Within r2SCAN+SOC, SrCuGe (strontium copper germanide) (P6_3/mmc) is found to have a theoretical E_gap of 0.00 eV. The point defect Ge_Pb (site 2 of 2) in Pb3O4 (lead oxide) (Pbam) (1 out of 12) was studied in ωB97X, where its theoretical largest energy gap near the Fermi level equals 6.448 eV and its theoretical occupied-unoccupied gap equals 6.448 eV. In experiments on undoped Pb3O4 (red lead, P42/mbc), the band gap is 2.25 eV. Within r²SCAN, Mg3Pt7 intermetallic (C2/m) is found to have a separation of the closest pair of atoms of 2.705 Å. Within HISS, a sheet of Sn2PtS5Se (Cm) (1 layer) is found to have a theoretical E_gap of 2.75 eV. The (10-10) surface of MnIr3Al2 intermetallic (P-3m1) (film 7.3 angstroms in thickness) was studied in PBEsol, where its γ_surf equals 2.66 J m-2. The point defect Tl_Al (next to 10 Al and 2 Si) in Al8Si (aluminum silicide) (I4/mmm) (1 out of 64) was studied in HSE06, where its substitutional energy equals 1.39 eV. The neutral point defect In_i in SrInBi2 intermetallic (P4/mmm) (32-atom simulation cell) was studied in r²SCAN, where its largest displacement magnitude among host-lattice atoms equals 1.345 Å. K substituting for Rb in Rb₂ZrBr₆ (#87) (substituted fraction x = 1/8) was studied in r2SCAN+D3(BJ), where its substitutional energy equals 0.21 eV. Within r2SCAN+SOC, the (110) surface of HfAgCuIn intermetallic (F-43m) (film 9.2 angstroms in thickness) (remark: doubtful: it includes the strain energy of another functional's geometry) is found to have a γ_surf of 1.36 J m-2. Within PBEsol+DMFT, TiFe4Au intermetallic (F-43m) is found to have a maximum dynamically screened moment of a d shell in the paramagnetic state of 1.268 μB and an instantaneous d-shell moment (maximum over sites) of 2.111 μB. The point defect C_N (site 1 of 4) in Sn3Ge2SiN8 (R3m) (1 out of 32) was studied in HSE06, where its theoretical largest energy gap near the Fermi level equals 1.069 eV, its theoretical occupied-unoccupied gap equals 0.000 eV, its net magnetic moment of the simulation cell (spin only) equals 1 μB and its maximum local spin moment equals 0.270 μB. Within SevenNet-l3i5 (machine-learned potential), Zr3Ni2Si4 (zirconium nickel silicide) (C2/m) is found to have an E_form of -0.87 eV atom⁻¹. Within PBEsol, YScTa2Ir4Sb2P2 (Pm) is found to have a direction-averaged hole mass mh (harmonic mean) of 0.680 m0 and an YScTa2Ir4Sb4–YScTa2Ir4P4 mixing energy (Pm endmembers as reference) of 37.02 meV per atom. Within HISS, La2Ni2Au intermetallic (Cmmm) is found to have an incompressibility of 78 GPa. The neutral point defect Bi_Au (site 2 of 2) in AuBiO2 (gold bismuth oxide) (C2/m) (32-atom simulation cell) was studied in r²SCAN, where its mean outward displacement of first-shell atoms from the defect site equals 0.355 Å and its largest displacement magnitude among host-lattice atoms equals 0.786 Å. The (101) surface of La5Ga4Al intermetallic (P4/mmm) (film 14.6 angstroms in thickness) was studied in PBEsol, where its workfunction equals 3.28 eV. Within r²SCAN, V2Pd2C (vanadium palladium carbide) (R-3m) is found to have a volume per atom of 12.4 A^3/atom. The (11-20) surface of Co2PdNi intermetallic (P-6m2) (film 3.8 angstroms in thickness) was studied in PBEsol, where its workfunction equals 4.65 eV. The (110) surface of CoPtCu2 intermetallic (P4mm) (film 5.6 angstroms in thickness) was studied in HISS, where its workfunction equals 4.84 eV. MgP2 (Pna21) was studied in PBEsol, where its incompressibility equals 56 GPa. The point defect La_Nb in hexagonal NbB2 (1 out of 8) was studied in r²SCAN, where its electronic density of states near the Fermi level (within about 0.4 eV) equals 0.337 states/eV per atom. In3AlGaP5 (indium aluminum gallium phosphide) (Pm) was studied in PBEsol, where its direction-averaged hole mass mh (harmonic mean) equals 0.196 m0 and its In3Al2P5–In3Ga2P5 mixing energy (R3m endmembers as reference) equals 0.650 meV per atom. Within r²SCAN, the neutral point defect V_Ta (site 2 of 2) in Ta2WMoN4 (tantalum tungsten molybdenum nitride) (P3m1) (32-atom simulation cell) is found to have an electronic density of states near the Fermi level (within about 0.4 eV) of 0.210 states/eV per atom. Within PET-OMat-S (machine-learned potential), Hf3TiC4 (hafnium titanium carbide) (Cmce) is found to have an E_form of -0.43 eV atom⁻¹.